We ran r2SCAN with HSE06 band edges on Zr deposited on ZnTe(110) (remark: this method failed a lab check: a barrier's change between two contacts on one III–V crystal; this method failed a lab check: a barrier's change between two nitrides or other such compounds on Si or Ge) and found that its electron Schottky barrier is 0.84 eV and its hole Schottky barrier is 1.12 eV.

When PtSSe on MoSe2 is calculated with r2SCAN+rVV10, the binding energy per unit area is 16.05 meV Å⁻², the separation between the two sheets is 3.518 angstrom and the dipole-induced potential step at the interface is 0.044 eV.

We ran r2SCAN+rVV10 with HSE06 band edges on the ZrSe$_{2}$/WSeS vdW heterojunction (remark: this method failed a lab check: barrier for holes) and found that its valence band offset ΔE$_{v}$ (positive if lower in ZrSe$_{2}$) is 0.068 eV.

We ran HSE06 + SOC on the InAlN (31.25% In)–AlGaN (37.5% Al) heterointerface on a (0001) ZnO substrate and found that its conduction band offset ΔE$_{c}$ (positive if lower in In$_{0.3125}$Al$_{0.6875}$N) is 0.519 eV and its theoretical bandgap of Al$_{0.375}$Ga$_{0.625}$N is 3.634 eV.

We ran DFT-r2SCAN on Cl interstitial at the NiSi$_{0.5}$Ge$_{0.5}$(10-1)/Si$_{0.5}$Ge$_{0.5}$(111) interface (0.94×10¹⁴ per cm²) (remark: an idealized interface; this method failed its lab check) and found that its energy of segregation to the interface from within Si$_{0.5}$Ge$_{0.5}$ is -2.18 eV and its energy of segregation to the interface from within NiSi$_{0.5}$Ge$_{0.5}$ is -3.86 eV.

We ran r2SCAN+rVV10 on P-4m2 InGaAs2(100) [zincblende (110)] on F-43m GaSb(110) and found that its W$_{sep}$ is 1.46 J/m2, its closest approach of atoms across the junction is 2.46 angstrom and its potential step due to the interface dipole is 0.17 eV.

When TiTe deposited on AlGaN$_{2}$(0001) is calculated with r2SCAN with HSE06 band edges (remark: this method failed its lab check), the electron Schottky barrier is 0.94 eV and the hole Schottky barrier is 3.25 eV.

When CoSi$_{2}$ deposited on Si(001), with segregated Au is calculated with r2SCAN with HSE06 band edges (remark: this method failed its lab check), the electron Schottky barrier is 0.61 eV and the hole Schottky barrier is 0.50 eV.